First-principles data

## Pb2Au2Mg2Sr (space group #166)
PET-MAD-S 1.6 (machine-learned potential) results
bulk modulus B_0: 42 GPa

## ZrIrCo4 (space group F-43m), +0.5% uniaxial strain along [001]
PBEsol+SOC results
net magnetization: 1.0 Bohr magnetons per atom

## SnSrS3 (space group #63)
r2SCAN+SOC results
formation enthalpy: -1.3 eV/atom

## Ge2Bi2Se5, sheet, biaxial strain ε_∥ = +1%
mTASK results
harmonic mean of the directional hole effective masses: 2.116 mₑ